{"compound": "GeSi₅", "space_group": "Imm2", "system": "under uniaxial strain of -2.25% in the [010] direction, other dimensions fixed", "method": "LAK", "theoretical smallest direct gap [eV]": 1.569}
{"compound": "ZrPt2Cu", "space_group": "I4/mmm", "system": "on the lattice of TiPt2Cu", "method": "PBEsol", "phonon-limited resistivity at 300 K [μΩ cm]": 7}
{"compound": "strontium lead telluride SrPb₃Te₄", "space_group": "Cmmm", "method": "r²SCAN", "remark": "doubtful", "electron effective mass [electron masses]": 0.16}
{"compound": "Si₅GeP₆", "space_group": "Cm", "method": "rVV10", "remark": "doubtful: the gap is so narrow that the bands may be inverted", "electron effective mass [electron masses]": 0.27}
{"compound": "Y2PdZnO6", "space_group": "R-3", "method": "PBEsol", "elastic constant C13 [GPa]": 75.55, "elastic constant C33 [GPa]": 106.5, "elastic constant C44 [GPa]": 33.28, "Poisson's ratio (Hill average)": 0.341, "longitudinal speed of sound in a polycrystal [km/s]": 5.213, "transverse speed of sound in a polycrystal [km/s]": 2.558}
{"compound": "intermetallic CrMn₂Pd", "space_group": "Fm3̄m", "method": "PBEsol", "remark": "doubtful", "theoretical band gap [eV]": 0.0}
{"compound": "MgSc2SeSTe2", "space_group": "P1", "method": "LDA", "formation energy [eV per atom]": -1.2}
{"compound": "Sn (tin)", "space_group": "Fm3̄m", "method": "PBEsol", "bulk modulus [GPa]": 56, "experiment": "Sn (I41/amd): bulk modulus = 53 GPa"}
{"compound": "potassium indium oxide KInO₂", "space_group": "P6₃/mmc", "system": "+2% (112̄0) biaxial strain, out-of-plane dimension fixed", "method": "MACE-MPA-0 (machine-learned potential)", "remark": "without LO-TO splitting", "highest zone-center phonon [cm⁻¹]": 469}
{"compound": "PtNO₂F₆", "space_group": "Cmmm", "system": "at 1 gigapascals", "method": "HSE06+D3(BJ)", "remark": "doubtful", "theoretical band gap [eV]": 1.4}
{"compound": "intermetallic TiNb₃", "space_group": "P4/mmm", "method": "vdW-DF2", "density of states within about 0.2 eV of the Fermi level [states/eV per atom]": 1.859, "mean Fermi velocity [10⁵ m/s]": 3.660}
{"compound": "intermetallic Li₃Au₄Zn", "space_group": "P4/mmm", "method": "PBEsol", "bulk modulus [GPa]": 86}